1. calcium tungsten oxide (Ca2WO5) (C2), (001) surface, 21.5 Å thick layer: LDA (remark: doubtful: it includes the strain energy of another functional's geometry) surface formation energy 0.7 J/m²
2. manganese silver aluminum sulfide (Mn2Ag2AlS6) (C2/m), (010) surface, 15.2 Å thick layer: HSE06 density of states N(E) averaged over approximately EF ± 0.2 eV 0.121 states/eV per atom, electron spin polarization in an energy window around EF 100 %, maximum local spin moment 3.675 Bohr magnetons
3. ordered Cd0.125Zn0.875O (P3m1), neutral oxygen self-interstitial (O_i), 48-atom host supercell, chemical potentials taken from the elemental phases: HSE06 (remark: doubtful: it includes the strain energy of another functional's geometry) formation energy 1.7 eV
4. barium scandium hafnium oxide (Ba3ScHf2O9) (P-3m1), niobium dopant on a hafnium site (NbHf), substituted fraction x = 1/4: PBEsol substitution energy -0.6 eV
5. Mg2Y3Sc intermetallic (P4/mmm), (101) surface, 10.4 Å thick layer: HSE06 density of states N(E) averaged over approximately EF ± 0.2 eV 1.085 states/eV per atom
6. Rb2NiAs2 (Cmcm), neutral Rb vacancy (16-fold site), 30-atom cell, from the pure elements: r2SCAN formation energy 1.1 eV
7. Pt2Ge (I4/mmm), Bi substituting for Ge, 1 in 8: r2SCAN a-axis lattice constant 3.975 angstrom, c lattice constant 6.519 angstrom, mean dopant-site bond length (CN = 8) 2.745 angstrom, volume change per atom 3.381 %
8. zinc metagermanate (Pnma), indium dopant on a zinc site (InZn), substituted fraction x = 1/8: HSE06 theoretical largest gap near EF 3.370 eV, theoretical HOMO-LUMO gap 0.000 eV
9. ordered Mg0.125Cd0.125Zn0.75S (P-42m), neutral zinc-site vacancy (VZn) (site 1 of 3), 32-atom supercell: r2SCAN average outward relaxation of the first-neighbor shell around the defect 0.215 angstrom, largest displacement magnitude among host-lattice atoms 0.217 angstrom
10. In5Ga2Sb7 (F222), Sn substituting for In (site 3 of 3), 1 in 15: PBEsol substitution energy 0.0 eV
11. potassium bismuth sulfide (P-3m1), neutral bismuth-site vacancy (VBi), 36-atom host supercell, chemical potentials taken from the elemental phases: MACE-MPA-0+D3(BJ) (machine-learned potential) formation energy 3.9 eV
12. TiPo (P6_3/mmc), (11-20) surface, 9.3 Å thick layer: rev-vdW-DF2 workfunction 4.0 eV
13. FeGaGe (Fddd), (010) surface, 6.4 Å film: HSE12s total magnetic moment per atom 0.9 μB per atom
14. lanthanum platinum silicide (La2PtSi2) (C2/m): TM (remark: doubtful: it includes the strain energy of another functional's geometry) formation energy -1.0 eV per atom
15. Au3Al3SeS5 (Cm): r2SCAN formation energy -0.8 eV per atom
16. AsNbO4 (Pc), neutral O vacancy (site 1 of 4), 24-atom cell, from the pure elements: PBEsol formation energy 4.1 eV
17. CsPbTlBr6 (P312), (11-20) surface, 15.1 Å film: r2SCAN E_vac − E_CBM 5.2 eV
18. MgNi4Sb (F-43m), Ag substituting for Mg, 1 in 4: r2SCAN density of states N(E) averaged over approximately EF ± 0.4 eV 0.963 states/eV per atom
19. Mg14InSn (P4/mmm), neutral Mg vacancy (site 3 of 5), 32-atom cell, from the pure elements: PBEsol formation energy 0.7 eV
20. lithium cadmium germanide (Li2CdGe) (Fm-3m), (110) surface, 9.0 Å thick layer: r²SCAN+rVV10 workfunction 3.6 eV
21. Au7Zn intermetallic (Fm-3m), mercury dopant on a zinc site (HgZn), substituted fraction x = 1/4: SCAN+rVV10 density of states N(E) averaged over approximately EF ± 0.4 eV 0.305 states/eV per atom
22. Ge8SSe6Te (P1), neutral Ge vacancy (site 4 of 8), 32-atom cell, from the pure elements: LDA (remark: doubtful: it includes the strain energy of another functional's geometry) formation energy 0.8 eV
23. tungsten (Pm-3n), (110) surface, 4.4 Å thick layer: HSE06 density of states N(E) averaged over approximately EF ± 0.2 eV 0.735 states/eV per atom
24. copper(I) tetracyanoborate (P-43m), scandium dopant on a copper site (ScCu), substituted fraction x = 1/4: optPBE-vdW total spin magnetic moment of the cell 1.998 Bohr magnetons, maximum local spin moment 0.706 Bohr magnetons